Computed values

Formula  Symmetry  Case  Functional  Volume [Å³ per atom]
Mg2AsI  R3m  -  SCAN  32
MgZn₃O₄  Pmm2  (001)-plane biaxial strain: -0.75%  BLYP+D3  12
Zn₂SSe  P4̄m2  -  r2SCAN  21
In₃Ga₄AlSe₈  P3m1  ε_[11̄00] = +2%, uniaxial  PBE+D3(BJ)  26